Computed values

Calculations on Zn(C2H5)2Cl adsorbed on Ru(0001) with rev-vdW-DF2 yield a q_ads (Bader) of -0.39 e, a ΔΦ (after minus before adsorption) at one adsorbate per 1.02 nm² of -1.04 eV and a highest harmonic wavenumber of the adsorbate of 2985 1/cm.

Calculations on Hf(NEtMe)4 adsorbed on Mo(110), with half a layer of O in threefold hollows (2×1) (coverage 0.55 per nm², intact) with r2SCAN+rVV10 (remark: at best metastable, as a reacted form is lower in r2SCAN+rVV10) yield an adsorbate net charge from Bader analysis of 0.31 e and a ΔΦ_ads of -1.08 eV.